| Formula | Symmetry | Functional | Volume [Å³ per atom] |
|---|---|---|---|
| Hf₂CSb | P6₃/mmc, no. 194 | DFT-HSE06 | 17.3 |